1. Si, substitutional Sn neighboring substitutional In, charge 0, spin 1/2, about C3v symmetry, nucleus: Si with 3 Si at 2.33 to 2.35 Å and 1 In at 2.51 Å, 4.14 Å from the atom with the most spin, mean of 3 alike: DD-PBE0 on HSE06 geometries atomic spin population (Voronoi partitioning) 0.028 electrons